- monoclinic RuAl4 (space group #12), at 10 GPa: DFT (PBE) volume 14.1 Å³/atom
- SnRuSe4 (space group Cmmm): DFT (r2SCAN) density of states within about 0.4 eV of the Fermi level 0.800 states/eV per atom
- tetragonal Sr2ZrSnO6 (space group #127): TPSS electron effective mass 0.37 m_e
- HfSe2, sheet, +4% biaxial strain in its plane: GLLB-SC calculated smallest direct gap 2.584 eV
- AlGaAs2 (space group Pm): DFT (PBE) (remark: doubtful: it includes the strain energy of another functional's geometry) formation energy -0.40 eV/atom
- YInN2 (space group R-3m), at 4.5 GPa: PET-MAD-S 1.6+D3(BJ) (machine-learned potential) volume 13.0 Å³/atom
- tetragonal MgGe2Sn3O6 (space group #99): DFT (r2SCAN) calculated band gap 1.52 eV
- wurtzite InN, -1.5% [0001] uniaxial strain: DFT (PBEsol) energy relative to the unstrained cell 1.980 meV/atom, uniaxial stress, positive in tension -2.506 GPa
- orthorhombic CdGeAs2 (space group #39), (100) plane strained biaxially by +1.6%, remaining dimensions unchanged: DFT (r2SCAN) energy relative to the unstrained cell 5.309 meV/atom, mean in-plane stress, positive in tension 2.081 GPa
- monoclinic SiGe (space group #8): DFT (PBE) volume 22.0 Å³/atom
- 4H-SiC (space group P63mc), started as P63mc (form 2): DFT (PBEsol) energy relative to the P3m1 structure -0.36 meV/atom
- rhombohedral Mg2CdHg3O6 (space group #146), ε_biax = +2% in the (0001) plane: r2SCAN+rVV10 energy relative to the unstrained cell 3.736 meV/atom, mean in-plane stress, positive in tension 1.950 GPa
- tetragonal Cd2TeSe (space group #115), (001) plane strained biaxially by -4.5%, remaining dimensions unchanged: CHGNet 0.3.0 (machine-learned potential) (remark: without LO-TO splitting) highest zone-center phonon 147 cm-1
- monoclinic Pb4ZnS2Te3 (space group #8): DFT (PBE) formation energy -0.39 eV/atom
- trigonal InGa2P3 (space group #156): DFT (PBEsol) (remark: doubtful) mean electronic relative permittivity 11.14, long-wavelength refractive index (mean over directions) 3.338
- C49 TiSi2 (space group Cmcm), +1.5% shear strain between [100] and [010]: DFT (LDA) density of states within about 0.2 eV of the Fermi level 0.260 states/eV per atom, energy relative to the unstrained cell 1.205 meV/atom, shear stress 1.882 GPa